DFT results

Formula & Space group & System & Theory & Remark & Result \\
\hline
Sc$_4$AsTe$_4$ & I4/m, no. 87 & - & r²SCAN & - & bulk modulus K 52 GPa \\
NpAsS(1 0 0) surface & P4/nmm, no. 129 & d$_{slab}$ = 5.7 Å & SOGGA & doubtful: it includes the strain energy of another functional's geometry & E$_{surf}$ 1.4 J/m² \\
Hf$_2$Mg$_3$(11$\bar{2}$0) surface & R$\bar{3}$m, no. 166 & d$_{slab}$ = 6.3 Å & r²SCAN & - & DOS within ~0.2 eV of E$_F$ 0.686 states/eV per atom \\
ordered Ge$_{0.75}$Si$_{0.25}$ & Cm, no. 8 & neutral germanium vacancy defect ($\mathrm{Vac_{Ge}}$) (site 2 of 12), 64-atom supercell, Si-rich conditions & SCAN & doubtful: it includes the strain energy of another functional's geometry & defect formation energy 2.6 eV \\